Task: estimate the HSE06 result for amorphous indium gallium zinc oxide (In:Ga:Zn = 1:4:1 in atomic ratio) with interstitial oxygen (remark: a learned potential made the glass; not checked against measurements; it may sooner change its charge at most sites; a lower hop is often missed).
Answer: standard deviation over sites of the lowest single-hop barrier (charge 0, the O-O bond passes to another pair of O) 0.26 eV

Task: estimate the HSE06//r2SCAN+rVV10 result for the reaction NH2(surface) + 1/2 Cl2(g) → Cl(surface) + 1/2 N2(g) + H2(g) on β-Si3N4(10-10) carrying NH2 at 4.5 per nm² and NH at 4.5 per nm², with 4.5 NH2 per nm² converted to Cl (surface unit cell of 1.32 nm²) (remark: not checked against measurements).
Answer: ΔEr averaged over coverage from 0 to this value -0.05 eV

Q: What does rev-vdW-DF2//r2SCAN+rVV10 give for the surface formed by adsorbing HBr on bare GaN(10-10) at an areal density of 6.1 nm⁻² (surface unit cell of 0.99 nm²)?
A: The E_vac(modified) − E_vac(unmodified), each relative to the potential deep in the slab is 1.30 eV.

Q: What does DD-r2SCAN give for a Ca vacancy in fluorite calcium fluoride (M_tot = 1 μ_B at q = +1, M_tot = 0 μ_B at q = 0) (remark: such values missed their lab check)?
A: The vertical emission energy for radiative electron capture at charge state +1 is 5.59 eV, the E_abs for electron photoemission to the conduction band from q = 0 (vertical) is 12.17 eV, the vertical emission energy for radiative hole capture at charge state 0 is 0.59 eV and the vertical absorption energy for exciting a valence band electron to the defect at charge +1 is 7.18 eV.

Q: What does HSE06-D3(BJ)//r2SCAN+rVV10 give for the etch step (*O)2(*SiCl)SiCl + Cl(g) → (*O)(*SiCl)SiCl2 + *O• (Cl• breaking the Si-O back bond, from the Si side; O inserted in two of its back bonds) on Si(100)-(2×1):Cl with one Cl on each dimer atom (surface unit cell of 1.18 nm²) (remark: this method missed its lab check on barriers; a lower path may exist; any barrier to the etchant's arrival is left out; its electronic state is in doubt; other bonds change too; semilocal DFT tends to lower or remove radicals' barriers; the saddle covers only a later part of the step)?
A: The Ea from the initial state of the path is 0.08 eV.

Task: estimate the ωB97M-V//ωB97X-D3(BJ) result for the gas-phase abstraction Rh(cod)Cp + Br → Rh(cyclo[CH2CH2CHCHCH2CHCHCH])Cp + HBr (cod: 1,5-cyclooctadiene) (remark: this method missed its lab check on transition metals' reaction enthalpies).
Answer: ΔH of reaction at 298 K 12.9 kJ mol⁻¹, ΔG_rxn (100 °C, 1 bar) 0.0 kJ mol⁻¹, ΔG_rxn (200 °C, 1 bar) -3.8 kJ mol⁻¹, ΔG_rxn (300 °C, 1 bar) -7.7 kJ mol⁻¹ and ΔG_rxn (400 °C, 1 bar) -11.7 kJ mol⁻¹

Q: What does r2SCAN with HSE06 band edges give for interstitial W in Si2CN4 (Aea2) (with chemical potentials relative to the elements of -1.76 eV for W) (remark: a lower state may be missing; the host itself is unstable; the chemical potentials are unsure; the defect may not keep this charge in a larger cell; an unsure finite-size correction; not checked against measurements)?
A: The defect formation energy of the +4 charge state for EF at the valence band edge is 1.96 eV.

Task: estimate the DD-r2SCAN result for F on O's site next to N on O's site in rhombohedral LaAlO3 (R-3c) (in its lowest form at each charge) (remark: rough, as the host's stress is far from linear; its two charges lie on unlike sites or axes; not checked against measurements).
Answer: pressure coefficient of the (+1/0) transition level relative to the valence band maximum -2 meV/GPa and pressure coefficient of the depth of the (+1/0) charge transition level below the conduction band edge -7 meV/GPa

Q: What does HSE06 give for a defect pair of As at the Si position and a H interstitial in 4H-silicon carbide (P6_3mc) (Si k-site, spin moment 1 μB at q = +1, 0 μB at q = 0, not the ground-state structure at q = +1 but a metastable one) (remark: one charge is never the lowest (negative U); such energies were too low in their lab check)?
A: The vertical emission energy for radiative electron capture at charge state +1 is 1.88 eV, the E_abs for electron photoemission to the conduction band from q = 0 (vertical) is 3.04 eV, the vertical emission energy for radiative hole capture at charge state 0 is 0.10 eV and the vertical absorption energy for exciting a valence band electron to the defect at charge +1 is 1.26 eV.

Task: estimate the r2SCAN result for a defect pair of Nb at the W position and P at the Se position in 2H-tungsten diselenide (2H polytype, at the measured lattice, charge 0, Cs symmetry, atom: the defect's P, with 2 W and 1 Nb as neighbours).
Answer: largest principal self-force constant with all other atoms frozen 14.4 eV/Å², intermediate principal value of the onsite force-constant tensor Φii (all other atoms clamped) 13.5 eV/Å² and minimum principal value of the onsite force-constant tensor Φii (all other atoms clamped) 12.0 eV/Å²

Task: estimate the r2SCAN + T-matrix and Boltzmann transport result for W on C's site in C (Fd-3m) (charge +2, W relaxed off the site, no free-carrier scattering, 1e20 defects/cm³) (remark: this method missed its lab check on dopants that give free carriers).
Answer: average inverse relaxation time for phonon-defect scattering at 4 THz 34 ns⁻¹, average inverse relaxation time for phonon-defect scattering at 6 THz 1200 ns⁻¹, average inverse relaxation time for phonon-defect scattering at 8 THz 180 ns⁻¹, average inverse relaxation time for phonon-defect scattering at 12 THz 100 ns⁻¹, average inverse relaxation time for phonon-defect scattering at 16 THz 200 ns⁻¹ and average inverse relaxation time for phonon-defect scattering at 24 THz 190 ns⁻¹

Task: estimate the HSE06 result for O interstitial near the o-HfO2(100)/a-SiO2 interface (0.1 Å into the orthorhombic HfO2 from interface 1, bonded to 4 Hf at charge +1, bonded to 3 Hf at charge -2) (remark: one site in one model; shallow levels aren't counted; the defect moves or rebonds away from this site; its depth differs with its charge).
Answer: favoured charge state with the Fermi level at the valence band edge of orthorhombic HfO2 1 e and equilibrium defect charge state for EF at the orthorhombic HfO2 CBM -2 e